Computed values

[transition-state theory on r2SCAN+rVV10 (no better than guessing on published processes)] bare TiN(100) versus amorphous SiO2 with 4.1 OH per nm², initial uptake of bis(cyclopentadienyl)ruthenium after the inhibitor butanethiol (100 Pa; a full layer wherever it stays), precursor at 10 Pa (remark: this method missed its lab check on sticking probabilities; first steps on ideal surfaces, not a film's selectivity; one patch of a glass that a learned potential made; the slab has a lower form; this approach missed its lab check on selectivity; uptake on TiN(100) is rough): log10 of the uptake rate on TiN(100) over that on SiO2 (150 °C) = -50.6, log10 of the uptake rate on TiN(100) over that on SiO2 (250 °C) = -41.7, log10 of the uptake rate on TiN(100) over that on SiO2 (350 °C) = -35.6